Calculated properties

InGaVO4 in R3m by DFT-r2SCAN -> G 57 GPa, elastic modulus 155 GPa
rhombohedral ordered In0.5Ga1.5O3 in No. 146 by DFT-r2SCAN -> ρ 6.71 g/cm³, E_hull (compound itself excluded from the hull) 41 meV per atom, cohesive energy Ec 4.75 eV per atom